Within optB88-vdW on rev-vdW-DF2 geometries, an ordered monolayer of the phosphonic acid C8H19O3P (R-PO(OH)2 → RPO3* + H2, R = octyl) on adsorbate-free Cu(100) surface (3.94 molecules/nm², 1 per cell) (remark: not checked against measurements; noisy by about 0.05 eV) is found to have a surface work function prior to functionalisation of 4.82 eV.